First-principles data

gaseous SnH(OH)2, name: hydridodihydroxotin; ωB97X-D3(BJ); ZPE 0.871 eV; lowest harmonic vibrational wavenumber 150 cm⁻¹; max. harmonic vib. freq. 3902 cm⁻¹
zinc-blende InSb [F-43m], C on Sb's site, with the pure elements as reservoirs; HSE06 (remark: an unsure finite-size correction; not checked against measurements); defect formation energy with E<sub>F</sub> halfway between the VBM and CBM 3.59 eV; preferred defect charge q with the electron chemical potential at mid-gap -1 e; formation energy in the -1 charge state with the Fermi level at the valence band maximum 3.77 eV
diamond cubic Si [#227], Pt<sub>i</sub> center, charge +1, spin 1/2, about C2h symmetry, nucleus: Si with 4 Si at 2.32 to 2.37 Å, 3.91 Å from the atom with the most spin, mean of 4 alike; PBEsol on HSE06 geometries (remark: probably depends on the cell's size); Voronoi spin population of the atom 0.012 electrons
N + Ne system (two neutral atoms in free space), vs. E<sub>cm</sub>, classical scattering on the repulsive part of V(r), lowest state found; scalar-relativistic ωB97M-V (remark: not checked against measurements); diffusion cross-section Q⁽¹⁾ at E = 100 eV 1.43 Å²; diffusion cross-section Q⁽¹⁾ at E = 300 eV 0.767 Å²; diffusion cross-section Q⁽¹⁾ at E = 1000 eV 0.323 Å²; diffusion cross-section Q⁽¹⁾ at E = 3000 eV 0.111 Å²
amorphous indium gallium zinc oxide (In:Ga:Zn = 1:3:2 in atomic ratio) with interstitial hydrogen, independent structural model 2 with 168 atoms; HSE06 (relaxed in HSE06) + transition-state theory with r²SCAN prefactors (remark: a learned potential made the glass; the activation energy is too high, to judge by measurements); log10 of the defect diffusion coefficient in cm²/s at 100 °C, with the Fermi level at the CBM and trapping at charge -1 -19.2; log10 of the defect diffusion coefficient in cm²/s at 200 °C, with the Fermi level at the CBM and trapping at charge -1 -15.3; log10 of the defect diffusion coefficient in cm²/s at 300 °C, with the Fermi level at the CBM and trapping at charge -1 -12.7; log10 of the defect diffusion coefficient in cm²/s at 400 °C, with the Fermi level at the CBM and trapping at charge -1 -11.0
Ca + W system (two neutral atoms in free space), in the lowest electronic state located; scalar-relativistic r²SCAN; highest occupied molecular orbital (HOMO) energy at r = 0.3 Å -5.90 eV; highest occupied molecular orbital (HOMO) energy at r = 0.35 Å -6.66 eV; highest occupied molecular orbital (HOMO) energy at r = 0.4 Å -6.40 eV; highest occupied molecular orbital (HOMO) energy at r = 0.45 Å -6.34 eV; highest occupied molecular orbital (HOMO) energy at r = 0.5 Å -6.38 eV; highest occupied molecular orbital (HOMO) energy at r = 0.6 Å -6.48 eV
β-Si<sub>3</sub>N<sub>4</sub>(0001) termination carrying 6.0 NH<sub>2</sub> + 6.0 NH per nm², Ti atom (in C6H18N3Ti; bonded to 3 N, and to N of the surface) of the adsorbed product of the step N-H* + Ti(NMe2)4 → N-Ti(NMe2)3* + HNMe2, surface concentration Γ = 0.67 nm⁻²; r²SCAN+rVV10 (remark: the product may have lower forms); shortest Ti-N bond distance 1.90 Å; maximum Ti–N bond length 1.95 Å; distance from adsorbate Ti to the bonded surface N atom 1.93 Å; height above the topmost non-hydrogen atom of the adsorbate-free surface 2.0 Å
sinoite (Si<sub>2</sub>N<sub>2</sub>O), O<sub>N</sub>–V<sub>Si</sub> center, most stable configuration of each charge state; r2SCAN (remark: not checked against measurements); Ω<sub>rel</sub> for q = -1 with E<sub>F</sub> at the valence-band maximum -8.7 Å³; relaxation volume for q = -1, E<sub>F</sub> at the CBM -19.4 Å³; slope of defect formation energy vs. (001) biaxial tensile strain, charge state -1, Fermi level at VBM -4 meV/%; linear coefficient of E<sub>f</sub>(ε) for uniaxial stress in the [100] direction, ε > 0 in tension, charge state -1, ε<sub>F</sub> at the VBM -39 meV/%
CuAu-ordered GaAlAs2 [P-4m2], Cu on Ga's site, an ordered alloy; r2SCAN (remark: the spin is unsure); number of singly occupied orbitals in the -1 charge state 1; number of singly occupied orbitals in the -2 charge state 0.0; Cu site-projected magnetic moment inside the PAW augmentation sphere, defect charge -1 0.21 μB
SiC [F-43m], intrinsic stacking fault on (111), under 2% compressive biaxial strain in the plane; PBEsol on r²SCAN geometries (remark: not checked against measurements); planar fault energy -23.2 mJ/m²
cyclo[CH2CH2CHCHCH] adsorbed on Co/Si-terminated CoSi(100); r²SCAN+rVV10//rev-vdW-DF2 (remark: the same calculation in rev-vdW-DF2 missed its lab check; the slab's lower magnetic state isn't used); formation energy referenced to gas-phase CH<sub>4</sub> and H<sub>2</sub> 4.31 eV
gas-phase ion-pair formation e⁻ + ZnCl2(NCMe) → ZnCl(NCMe)⁺ + Cl⁻ + e⁻, NCMe: acetonitrile; ωB97M-V//ωB97X-D3(BJ) (remark: not checked against measurements); thermochemical threshold at 0 K 6.79 eV